Computed values

Crystal, Symmetry, Functional, Remark, Result
Gd₇YO₁₂, I2₁2₁2₁, r²SCAN, -, elastic stiffness C11 209 GPa; elastic stiffness C12 110 GPa; elastic stiffness C13 110 GPa; elastic stiffness C22 207 GPa; elastic stiffness C23 109 GPa; elastic stiffness C33 209 GPa
Y₃Ni₄P₄, Immm, r²SCAN, -, elastic stiffness C11 289 GPa; elastic stiffness C12 71.7 GPa; elastic stiffness C13 93.7 GPa; elastic stiffness C22 232 GPa; elastic stiffness C23 84.9 GPa; elastic stiffness C33 267 GPa
Sr₂MgMoN₄, Pmmn, r²SCAN, elastically unstable, elastic stiffness C44 -32.6 GPa; elastic stiffness C55 28.8 GPa; elastic stiffness C66 58.6 GPa
CaBiCuS₃, P2₁/m, r²SCAN, -, elastic stiffness C44 15.6 GPa; elastic stiffness C55 23.7 GPa; elastic stiffness C66 39.4 GPa; elastic stiffness C15 -3.1 GPa; elastic stiffness C25 -1.4 GPa; elastic stiffness C35 -1.3 GPa
Ca₃Ga₄O₉, Cmm2, r²SCAN, -, elastic stiffness C11 191 GPa; elastic stiffness C12 77.1 GPa; elastic stiffness C13 61.5 GPa; elastic stiffness C22 163 GPa; elastic stiffness C23 60.0 GPa; elastic stiffness C33 184 GPa
La₄Mg₃In, R3̄m, r²SCAN, -, elastic stiffness C11 77.2 GPa; elastic stiffness C12 21.5 GPa; elastic stiffness C13 12.8 GPa; elastic stiffness C33 84.8 GPa; elastic stiffness C44 18.2 GPa; elastic stiffness C14 -13.1 GPa
Pr₂Tl, Pmmn, r²SCAN, -, elastic stiffness C11 77.6 GPa; elastic stiffness C12 22.3 GPa; elastic stiffness C13 48.3 GPa; elastic stiffness C22 83.0 GPa; elastic stiffness C23 25.0 GPa; elastic stiffness C33 84.5 GPa
Cr₃Ni₁₂Ga, P4/mmm, r²SCAN, -, elastic stiffness C11 265 GPa; elastic stiffness C12 159 GPa; elastic stiffness C13 163 GPa; elastic stiffness C33 264 GPa; elastic stiffness C44 141 GPa; elastic stiffness C66 143 GPa
ordered RuSe₀.₅S₁.₅, P2₁, r²SCAN, -, elastic stiffness C11 398 GPa; elastic stiffness C12 59.8 GPa; elastic stiffness C13 60.6 GPa; elastic stiffness C22 397 GPa; elastic stiffness C23 59.7 GPa; elastic stiffness C33 397 GPa
Ge₂SiAs₃, C2/m, r²SCAN+rVV10, -, elastic stiffness C11 40.8 GPa; elastic stiffness C12 28.8 GPa; elastic stiffness C13 17.3 GPa; elastic stiffness C22 142 GPa; elastic stiffness C23 12.7 GPa; elastic stiffness C33 97.5 GPa
BaAl₂As₂, P2₁/c, r²SCAN+rVV10, -, elastic stiffness C46 7.2 GPa
Ba₇Bi₂SbO₂, I4/mmm, r²SCAN+rVV10, -, elastic stiffness C11 71.6 GPa; elastic stiffness C12 25.3 GPa; elastic stiffness C13 26.2 GPa; elastic stiffness C33 51.2 GPa; elastic stiffness C44 18.3 GPa; elastic stiffness C66 24.3 GPa
PN₂H, P2₁2₁2₁, r²SCAN, -, elastic stiffness C44 78.5 GPa; elastic stiffness C55 83.7 GPa; elastic stiffness C66 55.9 GPa
MgRuO₄, P2/c, r²SCAN, -, elastic stiffness C44 71.5 GPa; elastic stiffness C55 85.4 GPa; elastic stiffness C66 64.0 GPa; elastic stiffness C15 21.6 GPa; elastic stiffness C25 -8.0 GPa; elastic stiffness C35 14.5 GPa
LiPr2OsO6, P21/c, r²SCAN, -, elastic stiffness C44 84.1 GPa; elastic stiffness C55 69.1 GPa; elastic stiffness C66 60.2 GPa; elastic stiffness C15 5.3 GPa; elastic stiffness C25 -4.4 GPa; elastic stiffness C35 -2.4 GPa
Zr₆FeZn₅, Immm, r²SCAN, -, elastic stiffness C11 186 GPa; elastic stiffness C12 94.7 GPa; elastic stiffness C13 55.4 GPa; elastic stiffness C22 147 GPa; elastic stiffness C23 93.4 GPa; elastic stiffness C33 185 GPa